Formula	Symmetry	Case	Method	Remark	Result
double perovskite Sr2AlTaO6	-	point defect Mo(Al), 1 in 4	PBEsol	-	total spin magnetic moment of the cell 3.001 μB; maximum site-projected spin moment 1.946 μB
(010) Sr2Ga2Ge surface	#12	8.4 Å film	r2SCAN	-	mean nearest-neighbour (NN) spacing 2.819 Å; slab thickness d between the centres of the outermost atoms 7.023 Å; shortest interatomic distance d_min 2.480 Å
TlCu2InCl6	#148	point defect He(i)^0, 40-atom cell	B3PW91	-	calculated largest gap near EF 3.052 eV; calculated E_LUMO − E_HOMO 3.052 eV
Hf2TaC2N	#156	-	PBEsol	-	DOS near EF (about ±0.4 eV) 0.277 states/eV per atom
(100) LiBaBi surface	#129	12.4 Å film	PET-OMAD-S (machine-learned potential)	-	surface energy per unit area 0.58 J m-2
Ru2Ir3Co2	#12	-	vdW-DF2	-	net spin moment 0.38 μB per atom
Cu2HfSe2S	#11	-	optB88-vdW	doubtful: it includes the strain energy of another functional's geometry	E_f -0.82 eV/atom
NbCoPb	#216	-	HSE06	-	a-axis lattice constant 5.978 Å; crystallographic density Dx 11.16 g cm⁻³; mean nearest-neighbour (NN) spacing 2.589 Å; average nearest-neighbor distance around Co (CN = 8) 2.589 Å
Pd5Se4	#14	-	HISS	-	calculated band gap 0.00 eV
(101) Pt4Au surface	#87	10.0 Å film	optPBE-vdW	-	vacuum work function 5.42 eV
Sn5Ge9Si2	Cm	neutral Ge vacancy (site 7 of 9), 48-atom cell, from the pure elements	r2SCAN	-	E_f 2.67 eV
Pd6Cu2Ge	P-62m	(10-10) surface, 12.5 Å film	HSE03	-	calculated band gap 0.00 eV
SrCo5P2	#71	-	PET-OMat-S (machine-learned potential)	-	bulk modulus 138 GPa
NaBaNb2O6	P4/mmm	-	MS-B86bl	-	DOS near EF (about ±0.4 eV) 0.179 states/eV per atom
CsBr2F	P4/mmm	-	PBEsol	-	volume 32.5 Å^3/atom
Pb4SSe3	P21/m	-	HSE06	-	calculated minimum direct energy gap 0.788 eV
Mg6STe5	C2/m	-	PET-OMat-S (machine-learned potential)	-	Hill shear modulus 32.95 GPa; modulus of elasticity (Hill average) 80.37 GPa; maximum phonon frequency at Γ (simulation cell) 288.7 cm^-1; Poisson's ratio (Voigt–Reuss–Hill average) 0.220; longitudinal wave speed cL in a polycrystal 4.522 km/s; S-wave velocity of the polycrystalline material 2.711 km/s
VNi2Si3	#115	-	PBEsol	-	elastic stiffness constant C44 66.24 GPa; Poisson's ratio (Voigt–Reuss–Hill average) 0.319
AuBi2As	#160	-	r2SCAN+SOC	doubtful: it includes the strain energy of another functional's geometry	E_f 0.15 eV/atom
CsLiHgSe2	#119	point defect Zn(Li), 1 in 5	MACE-MPA-0 (machine-learned potential)	-	energy of substitution 1.37 eV
(100) Ca3Mg2Al7 surface	#12	13.8 Å film	LDA	-	calculated band gap 0.00 eV
Sc6Sn2Si	#157	point defect Ti(Sc) (12-fold site), 1 in 18	PBEsol	-	a-axis lattice constant 7.624 Å; c 3.842 Å; avg. dopant–NN distance (12 neighbors) 3.076 Å; atomic volume change ΔΩ/Ω0 -1.176 %
Hf4ZrS8Te2	P3m1	As substituting for S (site 2 of 8), 1 in 24	r2SCAN+SOC	doubtful: it includes the strain energy of another functional's geometry	energy of substitution 2.91 eV
Nb3Si5C8	#156	-	MGGAC	-	DOS near EF (about ±0.4 eV) 0.323 states/eV per atom